Crystal	Space group	System	Functional	Remark	Result
O_i defect in amorphous In-Ga oxide, cation ratio In:Ga = 1:5	-	at the position where it settles into a peroxide moiety at charge 0, one O bridging Ga atoms at 1.97 and 2.01 Å, the other bridging Ga atoms at 1.92 and 2.02 Å	r2SCAN	a learned potential made the glass; not checked against measurements, and a related check on crystals missed; a single hole may be bound too weakly; one site in one model; includes a lasting rearrangement of the glass; a lower form of another sort isn't counted	(-/2-) defect level below the bottom of the conduction band 1.84 eV; (-/2-) defect level above the top of the valence band 0.08 eV
NbP (niobium monophosphide)	I41md	freestanding 0.67-nm-thick (100)-oriented thin film, 4 layers of atoms, upper face decorated with ordered hydrogen adatoms (2.6 nm⁻²), J ∥ [010], T = 300 K	RPBE on rescaled r2SCAN geometries	not checked against measurements	ballistic conductance divided by width (Gb/W) 3.44 G₀/nm; ballistic conductance normalised to cross-sectional area 0.396 ×10¹⁵ S/m²; area-normalized ballistic conductance relative to bulk 6.39; relative conductivity σ/σ_bulk (constant-τ approximation, same τ for both) 3.09; ballistic conductance ratio G/G_clean (same crystallographic direction) 0.842
Co(Me-amd)2 adsorbed on Si-terminated CoSi2(111) precovered with 6.1 Co per nm²	-	1.49 nm² cell, Me-amd: N,N'-dimethylacetamidinate	optB88-vdW//rev-vdW-DF2	the same calculation in rev-vdW-DF2 missed its lab check on clean surfaces; it binds differently on the clean surface	ΔΔE_ads vs. clean surface (positive = weaker binding) -0.05 eV
C-type yttrium sesquioxide	-	pair made of yttrium-site calcium and oxygen-site fluorine, charge +1, spin 1/2, on the Y site with 6 O at a mean 2.28 Å, about C1 symmetry, nucleus: Y with 6 O at 2.22 to 2.31 Å, 2.31 Å from the atom with the most spin	HSE06	the isotropic part lacks core polarization	smallest-magnitude principal value of the ⁸⁹Y hyperfine tensor 6.90 MHz; ⁸⁹Y principal hyperfine coupling constant (intermediate in magnitude) 7.55 MHz; yttrium-89 principal hyperfine coupling of greatest magnitude 7.68 MHz
Ru(0001), with a quarter layer of O in hcp hollows (2×2)	-	band of the Ti-Cl stretch of Cl bonded to Ti (one mode per cell) at the reacting site after the step TiCl4 → TiCl3* + Cl*, 1.0 nm² cell	rev-vdW-DF2	the product may have lower forms	average bond length for the stretching mode 2.219 Å
2H-stacked WSe2 (P63/mmc) in which zirconium substitutes for 4.17% of the tungsten atoms (impurity density 6.7×10²⁰ cm⁻³)	-	layered bulk crystal, periodically repeated neutral dopants, lattice parameters fixed at the undoped r2SCAN+rVV10 values	r2SCAN on r2SCAN+rVV10 geometries	not checked against measurements	(E_VBM − EF)_SOC − (E_VBM − EF)_noSOC for the rigid-band pristine host with the same number of holes -0.048 eV
ZrAl3 (zirconium trialuminide)	I4/mmm	decohesion between adjacent (100) planes, D0₂₃ type, interlayer spacing at the cut 2.00 Å, symmetric mixed Zr–Al termination	r2SCAN	-	decohesion energy without relaxation at a separation of 0.15 Å beyond the equilibrium interplanar spacing 0.092 J m-2; decohesion energy without relaxation at a separation of 0.3 Å beyond the equilibrium interplanar spacing 0.327 J m-2; decohesion energy without relaxation at a separation of 0.45 Å beyond the equilibrium interplanar spacing 0.653 J m-2; decohesion energy without relaxation at a separation of 0.6 Å beyond the equilibrium interplanar spacing 1.025 J m-2; decohesion energy without relaxation at a separation of 0.67 Å beyond the equilibrium interplanar spacing 1.205 J m-2; decohesion energy without relaxation at a separation of 0.8 Å beyond the equilibrium interplanar spacing 1.537 J m-2
A-type lanthanum sesquioxide	-	lanthanum-site ruthenium	HSE06	a further charge may be stable	most positive thermodynamically stable charge state 3 e
amorphous indium zinc oxide with an atomic In:Zn ratio of 1:1	-	O atom (bonded to 1 In and 3 Zn; 2.99 Å from the defect) at an O vacancy holding one H (charge +1; as H on metal; the missing O was bonded to 1 In and 2 Zn; nearest metals Zn at 1.7 Å, Zn at 1.9 Å, In at 2.2 Å, Zn at 3.3 Å and Zn at 3.5 Å)	r2SCAN	such values missed their lab check; a learned potential made the glass	oxygen-17 quadrupolar coupling C_Q -2.19 MHz; ηQ 0.50
hydroxylated α-Al2O3(0001) slab bearing 15.3 bridging OH per square nanometer of surface	-	band of the O-H stretch of OH bonded to Hf (3 modes per cell) at the reacting site before the step O-H* + O-Hf(OH)3* → (O)2Hf(OH)2* + H2O (earlier: HfCl4 binds at O-H and loses Cl as HCl, then H2O replaces the grafted group's Cl with OH, releasing HCl (three times)), computational cell 1.4 nm² in area	PBEsol	such values missed their lab check in r2SCAN+rVV10	ω_harm (intensity-weighted mean) 3756 cm-1
Ti3SiC2 (titanium carbosilicide)	P63/mmc	rhodium diffusion by exchange with a vacancy, replacing silicon, with a silicon-site vacancy as its partner	PBEsol on r2SCAN geometries	not checked against measurements	vacancy–solute binding energy, positive for attraction 0.03 eV
SiH2I2 surface species on the silicon termination of C54-TiSi2(111) with CH3 preadsorbed at an areal density of 10.3 nm⁻²	-	slab area 1.36 × 10⁻¹⁴ cm² per cell	r2SCAN+rVV10//rev-vdW-DF2	the same calculation in rev-vdW-DF2 missed its lab check on clean surfaces; the surface itself rearranges; the layer rearranges into a lower form than its reference; the layer has a lower arrangement that the search missed; may include a further rebuilding of the surface	adsorption energy, with more negative values meaning stronger binding -0.46 eV
4H-carborundum	-	pair made of carbon-site chlorine and a missing silicon atom, hk configuration, Si(h) and C(k) sites, total magnetic moment 1 μ_B for q = +2 and 2 μ_B for q = +1	r2SCAN	the spin is unsure; may be a broken-symmetry spin state; this method missed its lab check	(2+/+) defect level above the top of the valence band 0.44 eV; (2+/+) defect level below the bottom of the conduction band 2.17 eV
HfSiO4 (hafnium(IV) silicate)	I41/amd	hafnium-site zinc, charge -1, spin 1/2, about Cs symmetry, nucleus: O with 1 Si at 1.62 Å, 1 Hf at 2.16 Å and 1 Zn at 2.16 Å, 2.59 Å from the atom with the most spin	r2SCAN on HSE06 geometries	this charge is never the stable one	¹⁷O quadrupolar coupling constant CQ 3.32 MHz; integrated spin magnetization in the atom's Voronoi volume 0.020 electrons
perovskite SrZrO3 supercell of 8 formula units with 2 Sr replaced by La and another 1 Sr removed	-	configuration: lowest-energy found, stress: none, space group: Pm, axes: pseudocubic (a ≤ b ≤ c)	r2SCAN+rVV10	not checked against measurements; includes local shifts around the defects	mean Zr polar displacement along the a axis 0.011 Å; mean polar off-centring of zirconium along the b axis 0.000 Å; average Zr polar off-centering along c 0.013 Å
hydroxylated α-cristobalite SiO2(101) (single silanols, 4.9 OH/nm²)	-	O atom (in a molecule with no bond to the surface; bonded to C and Si; accepting an H bond from O; one of 3 alike) of intact adsorbed SiMe(OMe)3, areal coverage of 0.61 per square nanometer	r2SCAN on r2SCAN+rVV10 geometries	-	ground-state Bader charge of O -1.39 e; Q_Bader of O (final state, incl. core-hole charge) -0.79 e; number of electrons gained by the adsorbate on core-hole formation from Bader analysis, which overestimates the charge transfer 0.08; range of initial-state O 1s core-level shifts among like atoms (max − min) 0.22 eV